Computed values

Compound & System & Theory & Remark & Result \\
\hline
NiSi(010) (bare, space group Pnma, shortest axis b) & reaction H2 → H* + H*, in-plane cell area 1.13 nm² & r2SCAN+rVV10 & this method missed its lab check on barriers; the slab has a lower form & reaction barrier from the adsorbed state 0.45 eV; E$_{TS}$ − E(separated reactants) 0.12 eV \\
Si(001)-(2×1), otherwise clean, 1 subsurface Ge atom under the site & reaction H* + H* → H2(g) (recombinative desorption) at neighbouring atoms of two dimers in one row (Si-H and Si-H), in-plane supercell area 2.36 nm² & r2SCAN+rVV10 & this method missed its lab check on barriers; a bare dimer is flat rather than buckled in some state & activation barrier 2.25 eV; reverse barrier height with respect to the products in their adsorbed state 0.11 eV \\
clean Ge(001)-2×1, strained by +1.5% in its plane & reaction SiHCl3(g) → SiHCl2* + Cl* (dissociative adsorption; the two halves go to facing atoms of two dimer rows) at whichever two nearby dimer atoms give the lowest path (bare Ge and bare Ge), 2.64 nm² cell & RPBE//r2SCAN+rVV10 & r2SCAN+rVV10 missed its lab check on barriers & energy barrier measured from the adsorbed state 0.22 eV; saddle-point energy relative to the separated reactants 0.58 eV; reverse barrier 1.01 eV; overall energy barrier (largest rise from any state to a later one) 0.58 eV \\
amorphous phase of Al$_2$SiO$_5$ & reaction Si-O + NH3 → Si-NH2 + H-O of one molecule with one Si-O bond, arithmetic mean across 3 typical bonds & r2SCAN on r2SCAN+rVV10 geometries & barely checked against measurements; a learned potential made the glass; probably about 0.2 eV too low, to judge by coupled cluster on molecules; the search is unsure in glasses with a metal; at some sites the attacked bond doesn't fully break; includes the molecule's move from another atom, where it may react more easily; at some sites a higher saddle may lie on the way & activation barrier ΔE‡ referenced to the molecule's most stable precursor state at the bond 2.54 eV \\
amorphous-phase HfF$_4$ & ligand transfer F* + SiHCl(CH3)2 → Cl* + SiHF(CH3)2, which hands Cl to a top Hf atom (originally bonded to 6 F), 1.39 nm² slab cell & r2SCAN+rVV10 & this method missed its lab check on barriers; one site of one small amorphous model & energy barrier from the adsorbed state 0.62 eV; transition-state energy vs. reactants at infinite separation -0.26 eV; energy barrier of the back reaction from the adsorbed products 0.81 eV; effective activation energy E$_a$,eff (largest uphill climb from any state to a later one, desorption included) 0.86 eV \\
Si(111) capped by a monolayer of F, one on each topmost Si & etch step (*Si)3Si• + COF2(g) → (*Si)3SiF + COF(g) (the dangling bond taking F from COF2), 1.15 nm² slab cell & HSE06-D3(BJ)//r2SCAN+rVV10 with a ωB97M-V cluster correction & r2SCAN+rVV10 missed its lab check on barriers; semilocal DFT tends to lower or remove radicals' barriers & energy barrier from the adsorbed state 1.56 eV; transition-state energy vs. reactants at infinite separation 1.32 eV; energy barrier of the back reaction from the adsorbed products 1.85 eV; effective activation energy E$_a$,eff (largest uphill climb from any state to a later one, desorption included) 1.56 eV \\
fluorine-passivated β-Ga$_2$O$_3$(010) with 11.6 fluorine atoms per nm² & ligand transfer F* + AlCl(CH3)2 → CH3* + AlFCl(CH3), which hands CH3 to a top Ga atom (originally bonded to 3 F and 2 O), 1.37 nm² slab cell & HSE06-D3(BJ)//r2SCAN+rVV10 & r2SCAN+rVV10 missed its lab check on barriers; a higher saddle may lie on the way; the saddle covers only a later part of the step; the saddle may be that of another motion; the surface is metastable, as it has a lower form & transition-state energy relative to the initial state of the path 0.03 eV; transition-state energy vs. reactants at infinite separation -2.51 eV; effective activation energy E$_a$,eff (largest uphill climb from any state to a later one, desorption included) 1.57 eV \\
methylated amorphous SiO$_2$ with 2.8 × 10¹⁴ Si-CH$_3$/cm² and 1.4 × 10¹⁴ OH/cm² (SiOCH model) & reaction OH* + Si(OH)(OtBu)3 → C12H27O4Si* + H2O (Si(OH)(OtBu)3 = tris(tert-butoxy)(hydroxy)silane), in-plane cell area 1.45 nm² & optB88-vdW//r2SCAN+rVV10 & r2SCAN+rVV10 missed its lab check on barriers; one patch of a glass that a learned potential made; the slab may have a lower form & reaction barrier from the adsorbed state 1.52 eV; E$_{TS}$ − E(separated reactants) 0.15 eV \\
amorphous TiO2 with 4.1 OH per nm² & reaction butanal → butanal* (bound by its C and its O), 1.46 nm² cell & optB88-vdW//r2SCAN+rVV10 & r2SCAN+rVV10 missed its lab check on barriers; one patch of a glass that a learned potential made & reaction barrier from the adsorbed state 0.51 eV; E$_{TS}$ − E(separated reactants) -0.73 eV \\
Si$_{32}$P$_4$O$_{74}$ supercell representing PSG with Si/P = 8 & reaction P=O + NH3 → P(NH2)-OH of one molecule with one P=O bond, for a typical P=O bond of 1.46 Å, d(P–O) = 1.46, 1.55, 1.57, 1.57 Å at the attacked P, doubly bonded O coordinated to 1 P & rev-vdW-DF2 on r2SCAN+rVV10 geometries & barely checked against measurements; the glass is a bond-switching model; other bonds change too; probably about 0.2 eV too low, to judge by coupled cluster on molecules; includes the molecule's move from another atom, where it may react more easily & activation barrier ΔE‡ referenced to the molecule's most stable precursor state at the bond 1.90 eV \\
wurtzite-structure (B4) CoO(0001) with 5.7 bridging OH per nm², standing in for the native oxide of cobalt & reaction OH* + aniline → NHPh* + H2O, in-plane cell area 1.40 nm² & rev-vdW-DF2//r2SCAN+rVV10 & r2SCAN+rVV10 missed its lab check on barriers; includes a rearrangement of the surface; this method nearly closes the oxide's gap & reaction barrier from the adsorbed state 0.70 eV \\
amorphous Al$_2$O$_3$ film surface with an areal OH density of 7.2/nm² & reaction HCOOH → O2CH* + H* (by O-H scission), in-plane cell area 1.11 nm² & ωB97M-V//r2SCAN+rVV10 & r2SCAN+rVV10 missed its lab check on barriers; includes a surface proton's move; one patch of a glass that a learned potential made; the slab has a lower form & reaction barrier from the adsorbed state 0.25 eV \\
amorphous phase of MgSiO$_3$ & reaction Si-O + HF → Si-F + H-O of one molecule with one Si-O bond, arithmetic mean across 3 typical bonds & r2SCAN+rVV10 & barely checked against measurements; a learned potential made the glass; probably about 0.2 eV too low, to judge by coupled cluster on molecules; the search is unsure in glasses with a metal; many such bonds gave no path; at some sites the attacked bond doesn't fully break; at some sites a higher saddle may lie on the way; at some sites it includes the molecule's move from another atom, where it may react more easily & activation barrier ΔE‡ referenced to the molecule's most stable precursor state at the bond 1.40 eV \\
uncovered Rh(111) surface & reaction H2 → H* + H* (dissociative adsorption), in-plane supercell area 0.99 nm² & RPBE//r2SCAN+rVV10 & r2SCAN+rVV10 missed its lab check on barriers; its electronic state is in doubt; r2SCAN+rVV10's magnetism here may be an artefact & energy barrier measured from the adsorbed state 0.02 eV; saddle-point energy relative to the separated reactants -0.19 eV; reverse barrier 0.51 eV \\
amorphous phase of Al$_3$O$_3$N & reaction Al-O + H2O → Al-OH + H-O of one molecule with one Al-O bond, attack at Al bearing 3 O and 1 N, one 1.72 Å bond chosen as representative, leaving O attached to 3 Al with its other bonds 109° and 144° from it & rev-vdW-DF2 on r2SCAN+rVV10 geometries & barely checked against measurements; a learned potential made the glass; other bonds change too; probably about 0.2 eV too low, to judge by coupled cluster on molecules; the search is unsure in glasses with a metal; includes the molecule's move from another atom, where it may react more easily; the attacked bond doesn't fully break & activation barrier ΔE‡ referenced to the molecule's most stable precursor state at the bond 0.21 eV \\
bare monoclinic HfO2(-111) & etch step COF2(g) → COF (on 1 Hf and 1 O) + F (on 1 Hf) (COF2 breaking its C-F bond), 1.31 nm² cell & r2SCAN+rVV10 & not checked against measurements; no saddle was found; the barrier from the intact adsorbed state is unknown & transition-state energy relative to the initial state of the path 0.00 eV \\
bare TiN(100) surface & reaction SiMe(NMe2)3 → C7H20N3Si* + H* (by C-H scission, with the H going to the surface's N; SiMe(NMe2)3 = tris(dimethylamino)(methyl)silane), in-plane cell area 1.16 nm² & RPBE//r2SCAN+rVV10 & r2SCAN+rVV10 missed its lab check on barriers & reaction barrier from the adsorbed state 1.05 eV; E$_{TS}$ − E(separated reactants) 2.34 eV \\
(10-10)-oriented β-Si$_3$N$_4$ covered by NH$_2$ and NH species at respective areal densities of 4.5 and 4.5 per nm² & etch step (*N)3Si(NH2) + HF(g) → (*N)3SiF + NH3(g) (HF replacing NH2), A$_{cell}$ = 1.32 nm² & HSE06-D3(BJ)//r2SCAN+rVV10 with a ωB97M-V cluster correction & r2SCAN+rVV10 missed its lab check on barriers; a higher saddle may lie on the way; the saddle covers only a later part of the step & activation energy E$_a$ with respect to the adsorbed reactant state 1.02 eV; relative TS energy (separated reactants = 0) 0.26 eV \\
adsorbate-free AlAs(110) & reaction Te (adatom) + As (top layer) → Te (top layer) + As (adatom) (an adatom's exchange into the top layer), in-plane supercell area 1.36 nm² & HSE06-D3(BJ)//r2SCAN+rVV10 & not checked against measurements; a spin crossing wasn't calculated; its electronic state is in doubt & activation barrier 1.15 eV; reverse barrier 1.16 eV \\
Ir(111) with 3.9 F per nm² on its terrace & etch step *IrF4 + *F → IrF5(g) (the Ir is an adatom, and takes F from the terrace), 1.02 nm² cell & RPBE//r2SCAN+rVV10 & not checked against measurements & activation barrier 0.62 eV; energy barrier of the back reaction from the adsorbed products 0.43 eV \\
uncovered Ru(0001) surface & reaction WF4* → WF3* + F* (further dissociation; following WF6 → WF5* + F* and then WF5* → WF4* + F*; the grafted W is bonded to three Ru of the surface), in-plane supercell area 1.01 nm² & rev-vdW-DF2//r2SCAN+rVV10 & not checked against measurements & activation barrier 1.08 eV; reverse barrier 0.17 eV \\